| Compound | Symmetry | Functional | Result |
|---|---|---|---|
| CaRb6I8 | R-3, #148 | r²SCAN+rVV10 | Rb root mean square displacement (1D RMSD) at 0 K 0.059 Å; Ca root mean square displacement (1D RMSD) at 0 K 0.058 Å; I root mean square displacement (1D RMSD) at 0 K 0.052 Å |
| sulvanite-type copper tantalum sulfide | - | r2SCAN meta-GGA | Cu root mean square displacement (1D RMSD) at 0 K 0.052 Å; Ta root mean square displacement (1D RMSD) at 0 K 0.030 Å; S root mean square displacement (1D RMSD) at 0 K 0.050 Å |
| minyulite (KAl2(PO4)2(OH)·4H2O) | - | r²SCAN+rVV10 | K root mean square displacement (1D RMSD) at 0 K 0.062 Å; Al root mean square displacement (1D RMSD) at 0 K 0.045 Å; H root mean square displacement (1D RMSD) at 0 K 0.137 Å; P root mean square displacement (1D RMSD) at 0 K 0.040 Å; O root mean square displacement (1D RMSD) at 0 K 0.060 Å |
| VLaGe3 | P63/mmc, #194 | r2SCAN meta-GGA | La root mean square displacement (1D RMSD) at 0 K 0.035 Å; V root mean square displacement (1D RMSD) at 0 K 0.041 Å; Ge root mean square displacement (1D RMSD) at 0 K 0.040 Å |
| NiMgF6 | R-3, #148 | r²SCAN+U | Mg root mean square displacement (1D RMSD) at 0 K 0.052 Å; Ni root mean square displacement (1D RMSD) at 0 K 0.036 Å; F root mean square displacement (1D RMSD) at 0 K 0.061 Å |
| Fe(H2PO4)2·2H2O | P21/c, #14 | r²SCAN+U+rVV10 | Fe root mean square displacement (1D RMSD) at 0 K 0.045 Å; H root mean square displacement (1D RMSD) at 0 K 0.130 Å; P root mean square displacement (1D RMSD) at 0 K 0.046 Å; O root mean square displacement (1D RMSD) at 0 K 0.067 Å |
| SnNiZnO4 | Imma, #74 | r²SCAN+U | Zn root mean square displacement (1D RMSD) at 0 K 0.041 Å; Ni root mean square displacement (1D RMSD) at 0 K 0.038 Å; Sn root mean square displacement (1D RMSD) at 0 K 0.030 Å; O root mean square displacement (1D RMSD) at 0 K 0.051 Å |
| Ca(SCN)2 | C2/c | r2SCAN meta-GGA | Ca root mean square displacement (1D RMSD) at 0 K 0.056 Å; C root mean square displacement (1D RMSD) at 0 K 0.065 Å; N root mean square displacement (1D RMSD) at 0 K 0.072 Å; S root mean square displacement (1D RMSD) at 0 K 0.065 Å |
| AuSrBaAs | F-43m, #216 | r²SCAN+rVV10 | Ba root mean square displacement (1D RMSD) at 0 K 0.041 Å; Sr root mean square displacement (1D RMSD) at 0 K 0.048 Å; Au root mean square displacement (1D RMSD) at 0 K 0.044 Å; As root mean square displacement (1D RMSD) at 0 K 0.047 Å |
| MnN2H4SO4 | Pccn, #56 | r2SCAN meta-GGA | Mn root mean square displacement (1D RMSD) at 0 K 0.049 Å; N root mean square displacement (1D RMSD) at 0 K 0.069 Å; H root mean square displacement (1D RMSD) at 0 K 0.146 Å; S root mean square displacement (1D RMSD) at 0 K 0.044 Å; O root mean square displacement (1D RMSD) at 0 K 0.067 Å |
| MnLaSbO | P4/nmm, #129 | r2SCAN meta-GGA | La root mean square displacement (1D RMSD) at 0 K 0.035 Å; Mn root mean square displacement (1D RMSD) at 0 K 0.048 Å; Sb root mean square displacement (1D RMSD) at 0 K 0.039 Å; O root mean square displacement (1D RMSD) at 0 K 0.059 Å |
| MnMg2CaSe4 | I4/mmm, #139 | r2SCAN meta-GGA | Ca root mean square displacement (1D RMSD) at 0 K 0.050 Å; Mg root mean square displacement (1D RMSD) at 0 K 0.067 Å; Mn root mean square displacement (1D RMSD) at 0 K 0.055 Å; Se root mean square displacement (1D RMSD) at 0 K 0.044 Å |
| apatite-type Os3Ba5O15Cl | - | r2SCAN meta-GGA | Ba root mean square displacement (1D RMSD) at 0 K 0.039 Å; Os root mean square displacement (1D RMSD) at 0 K 0.031 Å; Cl root mean square displacement (1D RMSD) at 0 K 0.070 Å; O root mean square displacement (1D RMSD) at 0 K 0.064 Å |
| Mn2Ba4O7 | Cmce, #64 | r²SCAN+U | Ba root mean square displacement (1D RMSD) at 0 K 0.035 Å; Mn root mean square displacement (1D RMSD) at 0 K 0.037 Å; O root mean square displacement (1D RMSD) at 0 K 0.061 Å |
| Ag6GeO8Se | I41/amd, #141 | r2SCAN meta-GGA | Ag root mean square displacement (1D RMSD) at 0 K 0.045 Å; Ge root mean square displacement (1D RMSD) at 0 K 0.038 Å; Se root mean square displacement (1D RMSD) at 0 K 0.038 Å; O root mean square displacement (1D RMSD) at 0 K 0.064 Å |
| MnZrB2O6 | R-3, #148 | r²SCAN+U | Mn root mean square displacement (1D RMSD) at 0 K 0.044 Å; Zr root mean square displacement (1D RMSD) at 0 K 0.034 Å; B root mean square displacement (1D RMSD) at 0 K 0.052 Å; O root mean square displacement (1D RMSD) at 0 K 0.056 Å |
| Ba3P14 | P21/c, #14 | r2SCAN meta-GGA | Ba root mean square displacement (1D RMSD) at 0 K 0.046 Å; P root mean square displacement (1D RMSD) at 0 K 0.058 Å |
| Rh3GdC | Pm-3m, #221 | r2SCAN meta-GGA | Gd root mean square displacement (1D RMSD) at 0 K 0.032 Å; Rh root mean square displacement (1D RMSD) at 0 K 0.037 Å; C root mean square displacement (1D RMSD) at 0 K 0.060 Å |
| ScLa3O6 | Cmc21, #36 | r2SCAN meta-GGA | La root mean square displacement (1D RMSD) at 0 K 0.033 Å; Sc root mean square displacement (1D RMSD) at 0 K 0.042 Å; O root mean square displacement (1D RMSD) at 0 K 0.061 Å |
| Heusler Cu2TiIn | Fm-3m | r2SCAN meta-GGA | Cu root mean square displacement (1D RMSD) at 0 K 0.048 Å; Ti root mean square displacement (1D RMSD) at 0 K 0.044 Å; In root mean square displacement (1D RMSD) at 0 K 0.037 Å |
| FeCuF6 | R-3, #148 | r²SCAN+U | Cu root mean square displacement (1D RMSD) at 0 K 0.037 Å; Fe root mean square displacement (1D RMSD) at 0 K 0.039 Å; F root mean square displacement (1D RMSD) at 0 K 0.062 Å |
| Ca3B2N4 | Pnnm, #58 | r2SCAN meta-GGA | Ca root mean square displacement (1D RMSD) at 0 K 0.051 Å; B root mean square displacement (1D RMSD) at 0 K 0.059 Å; N root mean square displacement (1D RMSD) at 0 K 0.065 Å |
| RuBa3NaO6 | R-3c, #167 | r2SCAN meta-GGA | Na root mean square displacement (1D RMSD) at 0 K 0.061 Å; Ba root mean square displacement (1D RMSD) at 0 K 0.036 Å; Ru root mean square displacement (1D RMSD) at 0 K 0.031 Å; O root mean square displacement (1D RMSD) at 0 K 0.059 Å |
| perovskite dysprosium orthochromite | - | r²SCAN+U | Dy root mean square displacement (1D RMSD) at 0 K 0.030 Å; Cr root mean square displacement (1D RMSD) at 0 K 0.034 Å; O root mean square displacement (1D RMSD) at 0 K 0.052 Å |
| MgHgSn2As4 | I-4 | r²SCAN+rVV10 | Mg root mean square displacement (1D RMSD) at 0 K 0.062 Å; Hg root mean square displacement (1D RMSD) at 0 K 0.045 Å; Sn root mean square displacement (1D RMSD) at 0 K 0.040 Å; As root mean square displacement (1D RMSD) at 0 K 0.044 Å |
| ZnK2O2 | Ibam, #72 | r2SCAN meta-GGA | K root mean square displacement (1D RMSD) at 0 K 0.064 Å; Zn root mean square displacement (1D RMSD) at 0 K 0.047 Å; O root mean square displacement (1D RMSD) at 0 K 0.066 Å |
| SrO2 | C2/c | r2SCAN meta-GGA | Sr root mean square displacement (1D RMSD) at 0 K 0.040 Å; O root mean square displacement (1D RMSD) at 0 K 0.063 Å |
| FeAlO(PO4) | P21/c | r²SCAN+U | Fe root mean square displacement (1D RMSD) at 0 K 0.044 Å; Al root mean square displacement (1D RMSD) at 0 K 0.044 Å; P root mean square displacement (1D RMSD) at 0 K 0.040 Å; O root mean square displacement (1D RMSD) at 0 K 0.058 Å |
| TiAg2SrF8 | P2/m, #10 | r2SCAN meta-GGA | Ag root mean square displacement (1D RMSD) at 0 K 0.051 Å; Sr root mean square displacement (1D RMSD) at 0 K 0.048 Å; Ti root mean square displacement (1D RMSD) at 0 K 0.044 Å; F root mean square displacement (1D RMSD) at 0 K 0.071 Å |
| Ca3WO6 (tricalcium tungstate) | R-3, #148 | r2SCAN meta-GGA | Ca root mean square displacement (1D RMSD) at 0 K 0.045 Å; W root mean square displacement (1D RMSD) at 0 K 0.028 Å; O root mean square displacement (1D RMSD) at 0 K 0.056 Å |
| Pd3MgO6 | Cmmm, #65 | r2SCAN meta-GGA | Mg root mean square displacement (1D RMSD) at 0 K 0.059 Å; Pd root mean square displacement (1D RMSD) at 0 K 0.029 Å; O root mean square displacement (1D RMSD) at 0 K 0.050 Å |
| WN (tungsten mononitride) | Pm-3m, #221 | r2SCAN meta-GGA | W root mean square displacement (1D RMSD) at 0 K 0.026 Å; N root mean square displacement (1D RMSD) at 0 K 0.048 Å |